formula, space group, method, remark, energy of formation [eV/atom]
Sc4Ru3Si, P4/mmm, SG4, doubtful: it includes the strain energy of another functional's geometry, -0.58
antiperovskite Ba3SnO, Pm-3m, MACE-MPA-0 (machine-learned potential), -, -1.45
ScZrP2, R-3m, PBEsol, -, -1.53
Mo3B4, Immm, r²SCAN, -, -0.43
CuAgIn12Bi2, I4/mmm, HSE06, -, 0.06
TaWMo4RuIr, Pmm2, PET-OMat-S (machine-learned potential), -, -0.08
Cr8B3C, P422, TPSS, doubtful: it includes the strain energy of another functional's geometry, -0.29
Sc3Te, Cmcm, r²SCAN, -, -0.70
BaPt2As2, I4/mmm, r2SCAN+SOC, doubtful: it includes the strain energy of another functional's geometry, -0.84
InAl2B2As5, Cm, PBEsol, -, -0.05
Ca2W2N5, C2/m, rMS-RPBEl, doubtful: it includes the strain energy of another functional's geometry, -0.56
Al4BN4P, Cm, r²SCAN, -, -1.02